* InAl2AsBi2 in P3m1: DFT (r2SCAN) lowest Γ-point phonon frequency excluding acoustic modes (imaginary reported as negative) 27.21 1/cm
* SrMgPtGe2 in I-4m2: DFT-PBEsol formation energy per atom -0.67 eV per atom
* CdZn6S7 in R3m: DFT-PBEsol lowest Γ-point phonon frequency excluding acoustic modes (imaginary reported as negative) 31.87 1/cm, mean electronic dielectric constant ε∞ 6.173, directionally averaged long-wavelength refractive index 2.485, birefringence (ne − no) 0.018
* Mo2IrRh in P4/mmm, +2.4% biaxial strain in the (001) plane: DFT-PBEsol atomic volume 14.8 A^3/atom
* Mg2Cd3Te5 in R-3m: DFT-PBEsol atomic volume 26.6 A^3/atom
* VRuCu2 in P4/mmm: HISS theoretical energy gap 0.00 eV
* Sn2O3 in P21/c: DFT-PBEsol (remark: without LO-TO splitting) highest optical phonon frequency at Γ 628 1/cm
* LaGa in P21/m: DFT (r2SCAN) theoretical energy gap 0.00 eV
* KSrRhF6 in P312, +1% biaxial strain in the (11-20) plane: DFT (r2SCAN) atomic volume 16.7 A^3/atom
* ZnInGaTe2Se2 in C2: hybrid DFT (HSE06) formation energy per atom -0.61 eV per atom
* Na2In3Br2Cl3 in Cm: DFT (r2SCAN) atomic volume 29.7 A^3/atom
* HfPt2Se6 in R-3: r²SCAN+D3(BJ)-ATM hole conductivity effective mass (directional harmonic mean) 0.554 m₀
* LiRhF4 in Cmmm, -1.2% uniaxial strain along [010]: hybrid DFT (HSE06) lowest Γ-point phonon frequency excluding acoustic modes (imaginary reported as negative) 71.01 1/cm
* C6N6O3 in P63/m: HSE06+D3(BJ) formation energy per atom 0.11 eV per atom
* CdInAlSe4 in I-4: DFT (r2SCAN) calculated density 4.826 g/cc, average nearest-neighbor distance 2.467 Å, a-axis length 5.985 Å, lattice parameter c 10.95 Å, mean Cd-site bond distance (CN = 4) 2.661 Å
* MgPd2Ag in Fm-3m: hybrid DFT (HSE06) (remark: doubtful: it includes the strain energy of another functional's geometry) formation energy per atom -0.57 eV per atom
* Zr3MoAu2 in P4/mmm, on the lattice of Zr3MoRh2: PBEsol+DMFT maximum dynamically screened moment of a d shell in the paramagnetic state 0.075 μ_B, largest instantaneous d-shell magnetic moment 1.702 μ_B, mass enhancement factor 1.026
* LaPt3P in P4mm: DFT-PBEsol lowest Γ-point phonon frequency excluding acoustic modes (imaginary reported as negative) 80.50 1/cm, phonon-limited in-plane resistivity ρab at 300 K 40.60 μΩ·cm, e-ph resistivity at 300 K (I ∥ c) 31.34 μΩ·cm, electron-phonon coupling strength λ 0.451, electron MFP at 300 K 5.022 nm
* PbCdSnS3 in P3m1: DFT (r2SCAN) a-axis length 4.070 Å, lattice parameter c 9.944 Å, calculated density 6.222 g/cc, average nearest-neighbor distance 2.841 Å
* CsZnScF6 in P312: SCAN+rVV10 theoretical energy gap 6.14 eV
* Cs3TaO2S2 in Imm2: r²SCAN+D3(BJ) atomic volume 33.2 A^3/atom
* YFBr2 in P6_3/mmc: DFT (LDA) lowest Γ-point phonon frequency excluding acoustic modes (imaginary reported as negative) -36.03 1/cm
* NiAu4Ag in P4/mmm: AM05 D(E) averaged from about 0.2 eV below to about 0.2 eV above EF 0.481 states/eV per atom
* BaNa2Y in P4/mmm: hybrid DFT (HSE06) (remark: doubtful: it relaxed to a cell whose proportions differ from the given one's by over 8%) lowest Γ-point phonon frequency excluding acoustic modes (imaginary reported as negative) 43.17 1/cm